Computed values

Compound	Symmetry	Case	Method	Adsorption energy of whole NH3 in r2SCAN [eV]
(130)-oriented CeSiO surface	#63	-	r²SCAN	-0.86
(110)-oriented B2 LaZn surface	-	-	r²SCAN	-0.73
MnCo2Ga4	R-3m	(0001) surface	r²SCAN	-0.84
Tm3AsS2	Immm	(103) surface	r²SCAN	-0.92
(100)-oriented Zr5CrSb2 surface	#140	-	r²SCAN	-1.01
(10-1)-oriented TiNb2C2 surface	#15	-	r²SCAN	-0.99
(010)-oriented SmNiZn2 surface	#63	-	r²SCAN	-0.92
TiCu2	Cmcm	(001) surface	r²SCAN	-1.33
(001)-oriented Hf4BN2 surface	#12	-	r²SCAN	-1.14
ThMgPb	I4/mmm	(112) surface	r²SCAN	-1.03
(121)-oriented Pr3Ag4Sn4 surface	#71	-	r²SCAN	-1.06
(100)-oriented CuZr2S4 surface	#227	-	r²SCAN	-1.12